Formula & System & Functional & Remark & Result \\
\hline
amorphous La2O3 & reaction La-O + HBr → La-Br + H-O of one molecule with one La-O bond, at one 2.53 Å bond picked for a low transition state, with the attacked La bonded to 6 O, and the leaving O to 4 La at angles of 98°, 106° and 139° to the bond & rev-vdW-DF2 on r2SCAN+rVV10 geometries & the same calculation in r2SCAN+rVV10 missed its lab check on reaction energies; a learned potential made the glass; other bonds change too; the search is unsure in glasses with a metal; the molecule falls apart with no barrier; the attacked bond doesn't fully break; includes a lasting rearrangement of the glass & Δ$_r$E relative to the infinitely separated molecule and glass, negative if exoergic -2.31 eV \\
corundum (alumina) & point defect $\mathrm{Ta_{Al}}$, net spin 3 μB at charge -1 and 2 μB at charge -2 & DFT-r2SCAN & one vibration describes it poorly; such barriers missed their lab check, and real ones can be far lower & classical electron capture barrier at charge -1 from the configuration coordinate diagram 1.08 eV \\